Computed values

AuCu3-type USn₃; r2SCAN meta-GGA; net magnetization: 0.00 Bohr magnetons per atom
indium pyrosilicate (space group C2/m, monoclinic); PBE0; net magnetization: 0.00 Bohr magnetons per atom
Mo₂Si (space group I4/mcm, tetragonal); r2SCAN meta-GGA; net magnetization: 0.00 Bohr magnetons per atom
Ag2SO3 (space group P21/c); r2SCAN+rVV10; net magnetization: 0.00 Bohr magnetons per atom
Fe3O2(O2)3 (space group R-3m); HSE06 hybrid DFT; net magnetization: 0.55 Bohr magnetons per atom
Ga₂BiAs (space group I4̄2d, tetragonal); r2SCAN+rVV10; net magnetization: 0.00 Bohr magnetons per atom
BaGa₂SiSe₆ (space group P1, triclinic); r2SCAN meta-GGA; net magnetization: 0.00 Bohr magnetons per atom
CaNi₃ (space group R3̄m, rhombohedral); r2SCAN+rVV10 (remark: the magnetic order is undecided); net magnetization: 0.26 Bohr magnetons per atom
Bi₁₀Se₃ (space group R3̄m, rhombohedral); r2SCAN+rVV10; net magnetization: 0.00 Bohr magnetons per atom
Ba₃MoN₃ (space group P6₃/m, hexagonal); r2SCAN meta-GGA; net magnetization: 0.00 Bohr magnetons per atom
beta-trizinc bis(orthophosphate); r2SCAN+rVV10; net magnetization: 0.00 Bohr magnetons per atom
molybdenum; r2SCAN meta-GGA; net magnetization: 0.00 Bohr magnetons per atom